compound, case, theory, remark, result
6-layer WS2 stack with AbA CaC AbA BcB CaC AbA stacking, "anion positions in capital letters, lowest atomic plane first", optB86b-vdW, not checked against measurements, spacing between the facing atomic planes of layers 1 and 2 (from the bottom) 3.068 Å; spacing between the facing atomic planes of layers 2 and 3 (from the bottom) 3.066 Å; spacing between the facing atomic planes of layers 3 and 4 (from the bottom) 3.065 Å; spacing between the facing atomic planes of layers 4 and 5 (from the bottom) 3.065 Å; spacing between the facing atomic planes of layers 5 and 6 (from the bottom) 3.067 Å
4-layer GaSe stack with AbbA BccB AbbA BaaB stacking, "anion positions in capital letters, lowest atomic plane first", rev-vdW-DF2, not checked against measurements; sensitive to the choice of valence shells, spacing between the facing atomic planes of layers 1 and 2 (from the bottom) 3.212 Å; spacing between the facing atomic planes of layers 2 and 3 (from the bottom) 3.208 Å; spacing between the facing atomic planes of layers 3 and 4 (from the bottom) 3.253 Å
5-layer stack of InSe in AbbA BccB CaaC AbbA CaaC stacking, "anion positions in capital letters, lowest atomic plane first", LDA, not checked against measurements, spacing between the facing atomic planes of layers 1 and 2 (from the bottom) 2.869 Å; spacing between the facing atomic planes of layers 2 and 3 (from the bottom) 2.870 Å; spacing between the facing atomic planes of layers 3 and 4 (from the bottom) 2.870 Å; spacing between the facing atomic planes of layers 4 and 5 (from the bottom) 2.870 Å
5-layer stack of H-MoTe2 in AbA BcB CaC BcB CaC stacking, "anion positions in capital letters, lowest atomic plane first", rev-vdW-DF2, not checked against measurements; sensitive to the choice of valence shells, spacing between the facing atomic planes of layers 1 and 2 (from the bottom) 3.436 Å; spacing between the facing atomic planes of layers 2 and 3 (from the bottom) 3.441 Å; spacing between the facing atomic planes of layers 3 and 4 (from the bottom) 3.445 Å; spacing between the facing atomic planes of layers 4 and 5 (from the bottom) 3.442 Å